Calculated properties

formula, space group, case, functional, remark, result
"bare Ru(0001) versus hydroxylated monoclinic ZrO2(-111), with 4.5 bridging OH per nm²", -, "initial uptake of bis(2,4-dimethylpentadienyl)ruthenium with no inhibitor, precursor at 10 Pa", transition-state theory on optB88-vdW//r²SCAN+rVV10 (no better than guessing on published processes), "r2SCAN+rVV10 missed its lab check on sticking probabilities; first steps on ideal surfaces, not a film's selectivity; this approach missed its lab check on selectivity; uptake on Ru(0001) may be too high; uptake on ZrO2 may be too high", log10 of the Ru(0001)/ZrO2 uptake rate ratio at 150 °C 7.3; log10 of the Ru(0001)/ZrO2 uptake rate ratio at 250 °C 6.9; log10 of the Ru(0001)/ZrO2 uptake rate ratio at 350 °C 6.7
one K atom on free-standing monolayer 1H-MoS2 with two neighbouring S vacancies in the upper face, -, -, HSE06+rVV10 on r²SCAN+rVV10 geometries, the same calculation in r2SCAN+rVV10 missed its lab check, "E_sheet + E_free atom − E_sheet+atom at the most stable site 3.08 eV; energy at the top of the pass-through barrier, relative to the atom far from the sheet 6.13 eV; lowest-energy-site energy with respect to an adatom on the pristine monolayer -1.16 eV; energy change from an adatom on the pristine sheet to the transition state for crossing the sheet 8.04 eV"
amorphous form of InGaZnO4, -, "Zn atom (neighbours O at 1.91, 1.93, 1.97 and 2.09 Å; nearest metal Ga at 3.06 Å; 4.44 Å from the defect) at an O vacancy holding one H (charge 0; as H on metal; the missing O was bonded to 2 Ga and 1 Zn; nearest metals Ga at 1.9 Å, Zn at 2.5 Å, Ga at 2.9 Å, Ga at 3.0 Å and In at 3.6 Å)", DFT (r2SCAN), a learned potential made the glass; this form is never the stable one in HSE06, atomic s spin population ρs in the PAW sphere 0.003 electrons; p component of the local spin magnetization in the PAW sphere 0.002 electrons; d-projected spin population within the atomic PAW sphere 0.001 electrons
diamond cubic Si, Fd-3m, "Hf on Si's site, neutral, Hf relaxed off the site, 1e20 defects/cm³", HSE06 (partly with r²SCAN force constants) + T-matrix and Boltzmann transport, "the same calculation in r2SCAN missed its lab check; from a small supercell, whose images affect the defect strongly", phonon thermal conductivity at 300 K with the defect's mass mismatch but unchanged force constants 64.2 W m-1 K-1; phonon thermal conductivity at 300 K with defect-induced force-constant changes but no mass difference 73.6 W m-1 K-1
amorphous In-Ga-Zn-O (In:Ga:Zn = 10:1:1), -, "O atom (bonded to 3 In; 2.74 Å from the defect) at an O vacancy holding one H (charge +1; as H on metal; the missing O was bonded to 3 In; nearest metals In at 2.0 Å, In at 2.3 Å, In at 2.4 Å, In at 3.1 Å and In at 3.6 Å)", DFT (r2SCAN), "not checked against measurements; a learned potential made the glass; without the cell's charged background, about 0.2 eV higher per unit of positive charge; with the core hole its sign may differ", initial-state oxygen 1s core-electron binding energy minus its mean value in the film without defects 0.66 eV; change in the atom's initial-state O 1s binding energy on introducing the defect 0.14 eV
Rh65B35 with an amorphous structure, -, amorphized by a melt-quench cycle, DFT (PBEsol), not fully relaxed; a learned potential made the glass, N(EF) 0.82 states/(eV atom)
fcc Ir asymmetric Σ75 grain boundary (3 -4 0)/(2 -11 10) (52.2°) with interstitial C, -, "rank 82 among 160 sites, lowest MLIP energy first, solute density 0.9 nm⁻²", PBEsol + Landauer transport, the same calculation in r2SCAN missed its lab check on pure metals' clean boundaries, impurity-induced excess boundary resistance (resistance × area) 0.021 fΩ m²; specific resistance 0.594 fΩ m²; mean reflection coefficient for electrons arriving from the (3 -4 0) grain 55.2 %; mean reflection coefficient for electrons arriving from the (2 -11 10) grain 54.5 %; Landauer G/A 0.9235 ×10¹⁵ S/m²
ZnF_ads → Zn_ads + F_ads on the (111) surface of rhodium, -, -, rev-vdW-DF2, this method puts whole depositions too far uphill, reaction energy for separately adsorbed reactants and products 0.58 eV
CH2NH2* → CH2NH* + H* on the Si-terminated NbSi2(10-12) surface, -, -, optB88-vdW//rev-vdW-DF2, the same calculation in rev-vdW-DF2 missed its lab check, transition-state energy relative to the adsorbed reactant 1.26 eV
"electron-induced fragmentation of gas-phase MgS into S⁺, a neutral magnesium atom and 2 outgoing electrons", -, -, CCSD(T)//ωB97X-D3(BJ), not checked against measurements, reaction threshold energy from thermochemistry at 0 K 12.34 eV
Cl substituting for Ir at the coincidence interface of IrAl(110) with Ta-terminated WC-type TaN(0001), -, "most stable site, one solute atom per 1.14 nm², matched at 9:16 surface cells, rotated by 5.9°, TaN strained by -0.4% and -4.2%", DFT (r2SCAN), "an idealized interface, with no sites tried inside the TaN", r_min(Cl–Ta) measured from the solute 2.33 Å; r_min(Cl–Al) measured from the solute 2.55 Å; r_min(Cl–Ir) measured from the solute 3.10 Å; site volume of the Cl solute from Voronoi tessellation 14.9 Å^3
gaseous SiF2BrI, -, name: bromodifluoroiodosilane, CCSD(T)//ωB97X-D3(BJ), not checked against measurements, AEA 1.07 eV; vertical detachment energy (VDE) of the anion 2.67 eV
gaseous Co(SiH3)(CO)4⁺, -, cation of: tetracarbonyl(silyl)cobalt, ωB97M-V//ωB97X-D3(BJ), -, multiplicity of the electronic ground state 2
2H-WSe2, "P63/mmc, hexagonal", "tungsten–selenium divacancy (v_W–v_Se), 2H polytype, at the measured lattice, charge 0, atom: Se with 2 W at 2.49 to 2.50 Å and 1 Se at 3.14 Å, 2.6 Å from the defect", HSE06 ΔSCF on r²SCAN geometries, "such values missed their lab check, which had only other elements", Se 3d XPS chemical shift relative to the defect-free host -0.97 eV
beta-Si3N4, P63/m, "Ti on Si's site next to a vacancy of N, charge -3, spin 1, on the N site with 3 Si at a mean 1.74 Å, about Cs symmetry, nucleus: N with 3 Si at 1.71 to 1.83 Å, 3.76 Å from the atom with the most spin, mean of 2 alike", PBEsol on HSE06 geometries, the ground state is unsure, ¹⁴N isotropic hyperfine coupling constant 6.27 MHz; dipolar hyperfine coupling T of ¹⁴N (A∥ = A_iso + 2T) 0.32 MHz; ¹⁴N quadrupole coupling constant e²qQ/h -2.11 MHz; net unpaired spin inside the atomic Voronoi polyhedron 0.021 electrons
amorphous In-Ga-Zn-O (In:Ga:Zn = 2:1:3), -, "O atom (bonded to 3 In and 1 Zn; 2.89 Å from the defect) at interstitial H (charge -1; as a hydroxyl; nearest metals Zn at 2.5 Å, Zn at 2.5 Å, Zn at 2.6 Å, In at 2.7 Å and In at 2.7 Å)", DFT (r2SCAN), "not checked against measurements; a learned potential made the glass; metals trap two of the electrons, and in HSE06 such forms are almost never as stable as charge +1; includes a lasting rearrangement of the glass; without the cell's charged background, about 0.2 eV higher per unit of positive charge; with the core hole its sign may differ", initial-state oxygen 1s core-electron binding energy minus its mean value in the film without defects -0.27 eV; change in the atom's initial-state O 1s binding energy on introducing the defect -0.14 eV